DFT results

## YAlO3 [R3m, #160], on the lattice of ScAlO3
HSE06 results
calculated band gap: 4.96 eV

## Li4InVO6 [Cm], -1% biaxial strain in the (001) plane
PET-OMat-S (machine-learned potential) results
volume: 11.9 Å³ per atom

## Sr3Ti2SnO9 [P4/mmm, #123], +2.4% uniaxial strain along [100]
MACE-MPA-0 (machine-learned potential) results
volume: 13.0 Å³ per atom

## Cu2In2SSe3 [C2, #5]
r2SCAN results
remark: doubtful: it includes the strain energy of another functional's geometry
formation energy: -0.58 eV per atom

## InB2N2P [Cm]
r2SCAN results
remark: doubtful
mean electron effective mass: 0.80 electron masses

## PtSeTe [P3m1], at 3 GPa
rVV10 results
density of states at the Fermi level: 0.367 states/eV per atom

## LaScO3 [P3m1]
PBEsol results
lattice constant a: 3.674 Å
lattice constant c: 5.777 Å
density: 5.702 g/cm³
mean distance to the nearest neighbour: 2.175 Å
experiment: LaScO3 (perovskite, Pnma): density = 5.786 g/cm³ (from unit-cell volume)

## MgCdPb2O6 [R3, #146]
r2SCAN results
calculated smallest direct gap: 0.760 eV

## NaBiTi2O6 [I-42m, #121]
PBE results
volume: 11.7 Å³ per atom

## Zr2SnPtS8 [C2/m, #12], +2.4% biaxial strain in the (100) plane, other dimensions held
PBE results
mean distance to the nearest neighbour: 2.498 Å
shortest distance from Sn to its first shell of neighbours: 2.598 Å
longest distance from Sn to its first shell of neighbours: 2.697 Å

## BaSr2Ti3O9 [P4/mmm, #123], -1.6% biaxial strain in the (001) plane
PBEsol results
energy relative to the unstrained cell: 7.981 meV/atom
mean in-plane stress, positive in tension: -6.672 GPa

## ScGe2SbTe5 [P3m1], +2% biaxial strain in the (0001) plane
rev-vdW-DF2 results
volume: 29.8 Å³ per atom

## InWO3 [Pm-3m, #221], -1.5% uniaxial strain along [001]
PBEsol results
remark: doubtful
density of states within about 0.2 eV of the Fermi level: 0.241 states/eV per atom

## In2PAs [P-4m2, #115]
HSE06 results
calculated smallest direct gap: 0.730 eV

## BiOF [R-3m, #166], -3.6% biaxial strain in the (0001) plane, other dimensions held
PBEsol results
static dielectric constant: 24.5

## In5P2As3 [Imm2, #44]
r2SCAN results
formation energy: -0.38 eV per atom